DFT results

- NiPdPtIn (F-43m): r2SCAN meta-GGA ε_1 at 633 nm -0.74, optical dielectric constant (imaginary part, 633 nm) 14
- BaAu6Sb2 (P4/mmm): r2SCAN meta-GGA ε_1 at 633 nm -0.18, optical dielectric constant (imaginary part, 633 nm) 15
- Ca2AcSnN (#123): r2SCAN+rVV10 ε_1 at 633 nm 10, optical dielectric constant (imaginary part, 633 nm) 7.9
- VRuRh6 (#123): r2SCAN meta-GGA ε_1 at 633 nm -26, optical dielectric constant (imaginary part, 633 nm) 51
- KV4O10 (#63): r2SCAN+U ε_1 at 633 nm 4.6, optical dielectric constant (imaginary part, 633 nm) 0.47
- Nb4C2SbS (#187): r2SCAN meta-GGA ε_1 at 633 nm -8.2, optical dielectric constant (imaginary part, 633 nm) 20
- TaWMo (#42): r2SCAN meta-GGA ε_1 at 633 nm -3.6, optical dielectric constant (imaginary part, 633 nm) 24
- TaAl (#11): r2SCAN meta-GGA ε_1 at 633 nm 4.0, optical dielectric constant (imaginary part, 633 nm) 21
- Fe2CoPd3 (#65): r2SCAN meta-GGA ε_1 at 633 nm -7.2, optical dielectric constant (imaginary part, 633 nm) 25
- CrFe2Zn (Cmmm): r2SCAN meta-GGA ε_1 at 633 nm 2.5, optical dielectric constant (imaginary part, 633 nm) 24
- Sc4Pt3 (R-3m): r2SCAN meta-GGA ε_1 at 633 nm -5.9, optical dielectric constant (imaginary part, 633 nm) 14
- Ca2Cu2Al (Immm): r2SCAN meta-GGA ε_1 at 633 nm -12, optical dielectric constant (imaginary part, 633 nm) 10
- Ti5NbN6 (C2/m): r2SCAN meta-GGA ε_1 at 633 nm -13, optical dielectric constant (imaginary part, 633 nm) 3.2
- Pd2ZnIn (#225): r2SCAN meta-GGA ε_1 at 633 nm -7.9, optical dielectric constant (imaginary part, 633 nm) 3.2
- Sc4CuGaO (#63): r2SCAN meta-GGA ε_1 at 633 nm 0.45, optical dielectric constant (imaginary part, 633 nm) 21
- Mg5IrAg4 (#123): r2SCAN meta-GGA ε_1 at 633 nm -12, optical dielectric constant (imaginary part, 633 nm) 15
- Nb2W2Mo3 (C2/m): r2SCAN meta-GGA ε_1 at 633 nm -2.8, optical dielectric constant (imaginary part, 633 nm) 26
- Ca4ScIn5 (#123): r2SCAN meta-GGA ε_1 at 633 nm -6.3, optical dielectric constant (imaginary part, 633 nm) 18
- Zr4Rh7Ge6 (#229): r2SCAN meta-GGA ε_1 at 633 nm 9.7, optical dielectric constant (imaginary part, 633 nm) 22
- Zr4RhBi2 (#140): r2SCAN meta-GGA ε_1 at 633 nm 3.7, optical dielectric constant (imaginary part, 633 nm) 19
- Tb4PtGa12 (#229): r2SCAN meta-GGA ε_1 at 633 nm -4.1, optical dielectric constant (imaginary part, 633 nm) 26
- La8Ir4Au (R-3m): r2SCAN meta-GGA ε_1 at 633 nm -3.4, optical dielectric constant (imaginary part, 633 nm) 11
- AuSnTe (P213): r2SCAN+rVV10 ε_1 at 633 nm 7.9, optical dielectric constant (imaginary part, 633 nm) 27
- CaZn6Ge2 (#123): r2SCAN meta-GGA ε_1 at 633 nm -5.3, optical dielectric constant (imaginary part, 633 nm) 27